First-principles data

Experiment gives the (110) surface of InSb (F-43m) an electron affinity of 4.59 eV (single crystal, (110) face, photoelectric threshold minus gap). The (110) surface plane of indium(III) antimonide (InSb) (18.8 Å thick film) was studied in PBE+D3(BJ), where its electron affinity equals 4.24 eV.